Computed values

Compound	Symmetry	Case	Method	Remark	Result	expt.
monoclinic InGa2Te2Se	Cm	(001) in-plane biaxial strain of +3%	rVV10	-	lowest optical phonon at the zone centre (negative if imaginary) 32.42 cm⁻¹	-
wurtzite InP	P63mc	+0.75% uniaxial strain along [1-100]	DFT (r2SCAN)	-	lowest optical phonon at the zone centre (negative if imaginary) 54.18 cm⁻¹; mean lattice thermal conductivity at 300 K 71.01 W/(m K); lattice thermal conductivity across the c axis at 300 K 71.98 W/(m K); lattice thermal conductivity along the c axis at 300 K 69.09 W/(m K); mean lattice thermal conductivity at 300 K with a single isotope of each element 71.62 W/(m K)	unstrained InP (cubic, F-43m): thermal conductivity = 68 W/(m K) (300 K); unstrained InP (phase not stated): thermal conductivity = 0.68 W/(cm K), or 68 W/(m K) (substrate, typical value)
orthorhombic ordered Mo0.5W0.5Al2	Cmmm	-	PET-MAD-S 1.6 (machine-learned potential)	-	lowest optical phonon at the zone centre (negative if imaginary) -149.1 cm⁻¹	-
trigonal NbWSSe3	P3m1	-	optPBE-vdW	-	lowest optical phonon at the zone centre (negative if imaginary) 18.07 cm⁻¹	-
rhombohedral ordered In0.8Ga0.2As0.8Sb0.2	R3m	-	PET-MAD-S 1.6 (machine-learned potential)	-	lowest optical phonon at the zone centre (negative if imaginary) 30.30 cm⁻¹	-
orthorhombic Cs2TlCl3	Immm	(001) in-plane biaxial strain of -1.5%	DFT (r2SCAN)	-	lowest optical phonon at the zone centre (negative if imaginary) -39.65 cm⁻¹	-
chalcopyrite cadmium tin phosphide	-	[110]–[001] shear strain: +4.5%	hybrid DFT (HSE06)	-	lowest optical phonon at the zone centre (negative if imaginary) 62.13 cm⁻¹	-
2H-gallium arsenide	-	(11-20) in-plane biaxial strain of -1.5%	DFT (r2SCAN)	-	lowest optical phonon at the zone centre (negative if imaginary) 57.37 cm⁻¹	-
hexagonal SrAuSb	P-6m2	ε = +1.6% along [11-20], all other strain components zero	DFT (r2SCAN)	-	lowest optical phonon at the zone centre (negative if imaginary) 33.69 cm⁻¹	-
hexagonal Hf4AuGaN2	P-6m2	-	DFT (PBEsol)	-	lowest optical phonon at the zone centre (negative if imaginary) 52.01 cm⁻¹; resistivity from phonons at 300 K (in the basal plane) 22.86 μΩ cm; resistivity from phonons at 300 K (along c) 72.53 μΩ cm; electron-phonon coupling constant λ 0.355; electrons' mean free path at 300 K 7.081 nm	-
rhombohedral Pb2MgSnTe4	R3m	(11-20) in-plane biaxial strain of +2%	hybrid DFT (HSE06)	-	lowest optical phonon at the zone centre (negative if imaginary) 30.75 cm⁻¹	-
CrAu5	P4/mmm	-	DFT (r2SCAN)	not the ground state	lowest optical phonon at the zone centre (negative if imaginary) 38.70 cm⁻¹	-
Nb5Ru	P4/mmm	+0.8% uniaxial strain along [100]	hybrid DFT (HSE06)	-	lowest optical phonon at the zone centre (negative if imaginary) 83.25 cm⁻¹	-
HfOS	P4/nmm	-	DFT (r2SCAN)	-	lowest optical phonon at the zone centre (negative if imaginary) 123.5 cm⁻¹; mean lattice thermal conductivity at 300 K 14.29 W/(m K); lattice thermal conductivity across the c axis at 300 K 16.99 W/(m K); lattice thermal conductivity along the c axis at 300 K 8.888 W/(m K); mean lattice thermal conductivity at 300 K with a single isotope of each element 14.40 W/(m K)	-
HfNi2Si2	I4/mmm	-	HISS	-	lowest optical phonon at the zone centre (negative if imaginary) 149.1 cm⁻¹	-
Ag5AuCu2	I4/mmm	-	EAM (force field)	-	lowest optical phonon at the zone centre (negative if imaginary) 50.00 cm⁻¹	-
tetragonal RuIn3	P4_2/mnm	[001]–[110] shear strain: +1.2%	DFT (r2SCAN)	-	lowest optical phonon at the zone centre (negative if imaginary) 48.22 cm⁻¹	-
rhombohedral AlB6N4P3	R3m	-	DFT (PBEsol)	-	lowest optical phonon at the zone centre (negative if imaginary) 97.56 cm⁻¹	-
orthorhombic TaW2Ti	Imm2	-	MACE-MPA-0 (machine-learned potential)	-	lowest optical phonon at the zone centre (negative if imaginary) 126.1 cm⁻¹	-
rhombohedral LiRuSb2O6	R3	cell parameters taken from LiRuBi2O6	DFT (PBEsol)	-	lowest optical phonon at the zone centre (negative if imaginary) 106.9 cm⁻¹	-
Mo2PtAu	Cmmm	-	DFT (PBEsol)	-	lowest optical phonon at the zone centre (negative if imaginary) -65.96 cm⁻¹	-
AgCuGa2O4	P-6m2	at 4.5 GPa	hybrid DFT (HSE06)	-	lowest optical phonon at the zone centre (negative if imaginary) 38.81 cm⁻¹	-
Mg3Y2Sc	P4/mmm	-	PET-OMAD-S (machine-learned potential)	-	lowest optical phonon at the zone centre (negative if imaginary) 88.27 cm⁻¹	-
tetragonal CuAgCoBr4	I-4	+3% [110] uniaxial strain	hybrid DFT (HSE06)	-	lowest optical phonon at the zone centre (negative if imaginary) 36.05 cm⁻¹	-
orthorhombic HfSn2GeO8	Immm	-	PET-MAD-S 1.6+D3(BJ) (machine-learned potential)	-	lowest optical phonon at the zone centre (negative if imaginary) 75.44 cm⁻¹; mean lattice thermal conductivity at 300 K 16.35 W/(m K); mean lattice thermal conductivity at 300 K with a single isotope of each element 16.66 W/(m K)	-
tetragonal Rb2CdF2I2	I4/mmm	-1.5% biaxial strain in (001), no Poisson relaxation	SOGGA	-	lowest optical phonon at the zone centre (negative if imaginary) 37.86 cm⁻¹; mean electronic relative permittivity 3.519; long-wavelength refractive index (mean over directions) 1.876; birefringence (extraordinary less ordinary index) 0.152	-
orthorhombic silicon monotelluride	Cmc2_1	(010) in-plane biaxial strain of -2%	HSE06+D3(BJ)	-	lowest optical phonon at the zone centre (negative if imaginary) 62.85 cm⁻¹	-
trigonal MgCd2O3	P-3m1	-	DFT (PBEsol)	-	lowest optical phonon at the zone centre (negative if imaginary) 94.24 cm⁻¹; mean lattice thermal conductivity at 300 K 5.516 W/(m K); lattice thermal conductivity across the c axis at 300 K 5.707 W/(m K); lattice thermal conductivity along the c axis at 300 K 5.133 W/(m K); mean lattice thermal conductivity at 300 K with a single isotope of each element 5.598 W/(m K)	-
orthorhombic RaAlInTe4	I222	+2.4% [100] uniaxial strain	hybrid DFT (HSE06)	-	lowest optical phonon at the zone centre (negative if imaginary) 26.00 cm⁻¹	-
trigonal PSeCl	P3m1	-	PBEsol+D3	-	lowest optical phonon at the zone centre (negative if imaginary) 131.3 cm⁻¹	-
tetragonal Y3Sc2In2N7	I4/mmm	-	DFT (PBEsol)	-	lowest optical phonon at the zone centre (negative if imaginary) 20.62 cm⁻¹	-
tetragonal PdIn2	I4/mcm	(100) in-plane biaxial strain of -1.6%	MACE-MPA-0 (machine-learned potential)	-	lowest optical phonon at the zone centre (negative if imaginary) 64.55 cm⁻¹	-